1. Pt4InP in No. 123, neutral vacant Pt site (Va_Pt), 24-atom cell, from the pure elements: r²SCAN ΔEf 1.14 eV
2. Pd6Sn2P in No. 157, neutral C interstitial defect (C_i), 27-atom cell, from the pure elements: N12 (remark: doubtful: it includes the strain energy of another functional's geometry) ΔEf 3.86 eV
3. Hf4NbN4 in No. 87, neutral H interstitial defect (H_i), 36-atom cell, from the pure elements: HSE06 (remark: doubtful: it includes the strain energy of another functional's geometry) ΔEf -0.53 eV
4. Pd5Au2Ag in No. 55, neutral Ag antisite on the Au site (Ag_Au), 32-atom cell, from the pure elements: r2SCAN+SOC (remark: doubtful: it includes the strain energy of another functional's geometry) ΔEf 0.13 eV
5. Sc6NbO12 in No. 148, neutral Nb antisite on the Sc site (Nb_Sc), 38-atom cell, from the pure elements: GGA-PBEsol ΔEf -2.80 eV
6. Pd2P in P31m, neutral P vacancy (site 2 of 2), 27-atom cell, P-rich: rMS-RPBEl (remark: doubtful: it includes the strain energy of another functional's geometry) ΔEf -0.27 eV
7. Hf2Pt2Se5Te3 in No. 6, neutral F interstitial defect (F_i), 24-atom cell, from the pure elements: rVV10 ΔEf -2.20 eV
8. CsCl-type CaPd in No. 221, neutral O interstitial defect (O_i), 32-atom cell, Ca-rich: HSE06 (remark: doubtful: it includes the strain energy of another functional's geometry) ΔEf -3.53 eV
9. In3Ga3P4As2 in No. 25, neutral P antisite on the In site (P_In) (next to 2 As and 2 P), 24-atom cell, from the pure elements: LDA (remark: doubtful: it includes the strain energy of another functional's geometry) ΔEf 2.10 eV
10. Ga8PAs4Sb3 in No. 8, neutral Sb antisite on the Ga site (Sb_Ga) (site 5 of 8), 32-atom cell, from the pure elements: HSE06 (remark: doubtful: it includes the strain energy of another functional's geometry) ΔEf 2.27 eV
11. Ti3Co5B2 in No. 127, neutral vacant B site (Va_B), 40-atom cell, from the pure elements: GGA-PBEsol (remark: doubtful) ΔEf 1.79 eV
12. Sc8P3S4 in No. 12, neutral vacant Sc site (Va_Sc) (next to 1 P and 4 S), 30-atom cell, from the pure elements: SCAN (remark: doubtful: it includes the strain energy of another functional's geometry) ΔEf 1.99 eV
13. Sb4O5Br2 in P21/c, neutral H interstitial, 44-atom cell, from the pure elements: r²SCAN ΔEf 1.64 eV
14. BaSr3Pd in I4mm, neutral Sr vacancy (9-fold site), 25-atom cell, from the pure elements: HSE06 (remark: doubtful: it includes the strain energy of another functional's geometry) ΔEf 1.19 eV
15. Sr2Ca2Au in C2/m, neutral Au vacancy, 30-atom cell, from the pure elements: PET-MAD-S 1.6 (machine-learned potential) ΔEf 2.01 eV
16. CaAuAs in P31m, neutral Ca vacancy, 27-atom cell, from the pure elements: GGA-PBEsol ΔEf 3.31 eV
17. TaMn4Ga in F-43m, neutral Ga vacancy, 24-atom cell, from the pure elements: LDA (remark: doubtful: it includes the strain energy of another functional's geometry) ΔEf 3.44 eV
18. Pb2SSe in No. 8, neutral vacant Pb site (Va_Pb) (site 2 of 6), 36-atom cell, from the pure elements: GGA-PBEsol ΔEf 2.16 eV
19. YSc2Al in No. 123, neutral Al antisite on the Y site (Al_Y), 32-atom cell, from the pure elements: GGA-PBEsol ΔEf -0.07 eV
20. Ta5W3 in No. 123, neutral vacant Ta site (Va_Ta) (site 1 of 3), 32-atom cell, Ta-rich: GGA-PBEsol ΔEf 5.20 eV
21. La8Sb5Te in No. 82, neutral vacant Sb site (Va_Sb) (site 2 of 2), 28-atom cell, from the pure elements: GGA-PBEsol ΔEf 3.80 eV
22. Ru5Si3 in No. 193, neutral Ru antisite on the Si site (Ru_Si), 32-atom cell, Si-rich: HSE06 (remark: doubtful: it includes the strain energy of another functional's geometry) ΔEf 4.84 eV
23. ScIn4GaN6 in No. 8, neutral vacant In site (Va_In) (site 3 of 4), 36-atom cell, from the pure elements: PET-OMat-S (machine-learned potential) ΔEf 6.11 eV
24. Hf4IrCo3 in No. 166, neutral vacant Co site (Va_Co) (site 1 of 2), 32-atom cell, from the pure elements: r²SCAN ΔEf 1.89 eV